Simulation summary

## orthorhombic Mo3W2V3 (Immm)
r2SCAN results
lattice constant a: 3.093 Å
b lattice parameter: 4.385 Å
c lattice constant: 17.39 Å
density ρ: 11.38 g/cm³
mean nearest-neighbour distance: 2.648 Å
shortest nearest-neighbor distance: 2.630 Å

## monoclinic SnV2TaS8 (P2/m)
LDA results
remark: doubtful
ΔHf: -0.9 eV per atom

## tetragonal UNI (P4/nmm), sheet, thickness of 2 layers
LDA results
maximum atom-resolved spin moment: 1.785 μ_B

## cubic Ni2ZrMg (Fm-3m)
PBEsol results
calculated E_gap: 0.0 eV

## cubic Pd2Li (Fd-3m), neutral Pd-site vacancy, in the lithium-rich limit, using a cell of 24 atoms
PBEsol results
remark: doubtful
E_f: 1.3 eV

## tetragonal TaSiP (P4/nmm)
r2SCAN+SOC results
volume: 15 Å3/atom

## hexagonal CuYSi (P63/mmc), Ge replacing Si, 1 of 8 replaced
PET-OMat-S (machine-learned potential) results
substitutional energy: -0.1 eV

## tetragonal In8Se (I4/mmm)
PBEsol results
density of states N(E) averaged over approximately EF ± 0.2 eV: 0.457 states/eV per atom